[SevenNet-l3i5 (machine-learned potential)] Y₅Rh₂Pd (#69), Rh_Y⁰ center (9-fold site), vs. pure elements, 32 atoms/cell: formation energy = 0.18 eV